Computed values

Crystal & Space group & System & Functional & Remark & Result \\
\hline
the gas-phase dissociative electron attachment e⁻ + WHCl2 → WCl2⁻ + H & - & - & B2GP-PLYP-D3(BJ)//ωB97X-D3(BJ) & not checked against measurements; a ground state's spin is unsure & thermodynamic threshold (T = 0 K) 0.91 eV \\
near-interfacial V_O in an amorphous Al2O3/InGa3Zn2O8 bilayer, both layers amorphous & - & 2.6 Å into the amorphous InGa3Zn2O8 from interface 1, total charge +1, reaction: H in the O vacancy → the vacancy + H on a nearby anion & HISS + transition-state theory with a kT/h prefactor & one path at one site in one model; the products have a lower arrangement; not checked against measurements & log10 k_r (s⁻¹, ZPE-corrected, T = 125 °C) 3.4; log10 k_r (s⁻¹, ZPE-corrected, T = 400 °C) 7.5 \\
monoclinic hafnium dioxide & - & (F_O + Al_Hf) complex, charge +1, spin 1/2, on the O site with 3 Hf at a mean 2.08 Å, about C1 symmetry, nucleus: O with 1 Al at 1.94 Å and 3 Hf at 2.23 to 2.67 Å, 2.4 Å from the atom with the most spin & HSE06 & a lower, rearranged state exists & ¹⁷O hyperfine coupling (A_xx + A_yy + A_zz)/3 -31.4 MHz; ¹⁷O anisotropic hfi parameter (A∥ − a)/2 -28.9 MHz; ¹⁷O quadrupolar coupling constant C_Q -3.11 MHz; EFG asymmetry parameter η 0.83; spin density integrated over the atom's Voronoi cell 0.175 electrons; site-projected net spin of s character (PAW sphere) 0.005 electrons \\
La,Si-codoped t-Hf0.5Zr0.5O2 (P42/nmc) with 12.5% La and 6.25% Si on the cation sublattice and 3.12% of O sites vacant for charge compensation & - & σ = 0, single SQS configuration, Hf13Zr13La4Si2O62 & HSE06 & the same calculation in r2SCAN+rVV10 missed its lab check; the tetragonal cell is distorted, and is tetragonal only on average & average low-frequency dielectric constant at constant strain 26.5; lowest principal clamped static permittivity ε^S 24.5; second-largest principal static permittivity at constant strain 26.8; ε_max^S (static, largest principal value) 28.2 \\
an adlayer of NH on Mo(111) & - & 1.2 nm² cell & rev-vdW-DF2 & the surface itself rearranges; at best metastable in rev-vdW-DF2 & surface work function at 15.0 adsorbates/nm² 3.53 eV; Bader net charge per adsorbed species (mean) at 15.0/nm² -0.84 e \\
reaction H2* → 2 H* on Si-terminated C54-TiSi2(111) precovered with 8.8 Si per nm² & - & supercell area of 1.36 nm² & harmonic transition-state theory on optB88-vdW//rev-vdW-DF2 & the same calculation in rev-vdW-DF2 missed its lab check on clean surfaces' barriers; DFT didn't follow the whole path & log10 k_fwd (s⁻¹) at 200 °C 0.8; log10 k_fwd (s⁻¹) at 300 °C 2.3; log10 k_fwd (s⁻¹) at 400 °C 3.5; log10 of the reverse rate constant in s⁻¹ at 300 °C, per site at unit coverages 3.0; log10 of the fraction of gas-phase collisions with the surface that lead to reaction at 300 °C -8.9 \\
clean strained-Si (001) surface (2×1, +1.5% in-plane strain) & - & reaction C (adatom) + Si (top layer) → C (top layer) + Si (adatom) (an adatom's exchange into the top layer), 2.44 nm² supercell & r2SCAN+rVV10 & a bare dimer is flat rather than buckled in some state; on this stretched face a flat dimer may be lower & zero-point-energy correction to the energy barrier from the initial state of the path -0.03 eV; zero-point energy correction to the reaction energy -0.01 eV \\
amorphous 5:1:3 indium-gallium-zinc oxide & - & In atom (bonded to 6 O at 2.10 to 2.44 Å), quenched structure 2, no defects & LAK on r2SCAN geometries & such values missed their lab check, which had only other elements; a learned potential made the glass & ¹¹⁵In quadrupole coupling C_Q (eQV_zz/h) 110 MHz \\
isolated system of one neutral sulfur atom and one neutral ruthenium atom & - & lowest electronic state found, unrestricted calculation & scalar-relativistic r2SCAN & - & spin-squared expectation value ⟨S²⟩ at 0.6 Å 0.00; spin-squared expectation value ⟨S²⟩ at 0.7 Å 0.00; spin-squared expectation value ⟨S²⟩ at 0.8 Å 2.01; spin-squared expectation value ⟨S²⟩ at 0.9 Å 2.02; spin-squared expectation value ⟨S²⟩ at 1 Å 2.02; spin-squared expectation value ⟨S²⟩ at 1.1 Å 2.01 \\
gas-phase dissociative electron attachment e⁻ + ZrCp2Cl2 → ZrCp2Cl⁻ + Cl & - & - & PBE0-D3(BJ)//ωB97X-D3(BJ) & not checked against measurements; a ground state's spin is unsure & thermodynamic threshold (T = 0 K) 3.87 eV \\
amorphous 2:1:1 indium-gallium-zinc oxide & - & In atom (bonded to 5 O at 2.06 to 2.24 Å), quenched structure 7, no defects & r2SCAN & such values missed their lab check, which had only other elements; a learned potential made the glass & ¹¹⁵In quadrupole coupling C_Q (eQV_zz/h) 150 MHz; EFG asymmetry parameter η 0.71 \\
wurtzite zinc monoxide & P6_3mc & Rh_Zn center, M_tot = 1 μ_B at q = +2, M_tot = 2 μ_B at q = +1 & HISS + one-dimensional multiphonon theory with HSE06 coupling & other routes probably dominate; such values missed their lab check badly, and real capture can be far faster & electron capture cross section by direct multiphonon emission at 300 K for the defect in charge state +2 3.5e-18 cm² \\
alpha-aluminium oxide & - & C_i center, M_tot = 1 μ_B at q = +3, M_tot = 0 μ_B at q = +2 & DD-r2SCAN & the same atoms are lower as another defect; such barriers missed their lab check, and real ones can be far lower & electron capture barrier from Marcus theory (initial charge state +3) 1.29 eV; classical barrier to hole trapping by the defect in charge state +2, from configuration-coordinate curves 0.13 eV; E_b (Marcus), hole capture, q = +2 0.05 eV \\
an isolated pair of neutral Zr and Sb atoms & - & lowest electronic state found & scalar-relativistic r2SCAN & - & ε_HOMO(R = 2.4 Å) -4.46 eV \\
Si0.5Ge0.5(100)-(2×1):H surface with one H bonded to each dimer atom & - & recoil ejection of SiH from the surface, SiH recoiling as a unit along the outward normal, bound to the surface by 3 Si–Ge bonds, its Si initially 1.47 Å below the uppermost atom, 1.22 nm² supercell at 0 K & r2SCAN & Bader's method divides the host's own bonds unreliably & QTAIM charge of the kicked Si atom prior to the kick 0.91 e; mean Bader charge ⟨q_Ge⟩ of its bonding partners before the recoil -0.13 e \\
the reaction PF3* → PF2* + F* on Si-terminated MnP-type RhSi(011) (axes b < a < c) & - & - & r2SCAN+rVV10//rev-vdW-DF2 & the same calculation in rev-vdW-DF2 missed its lab check & E_TS − E_IS, with the adsorbed reactant as initial state 0.55 eV; apparent activation energy relative to the gas-phase reactant -0.90 eV \\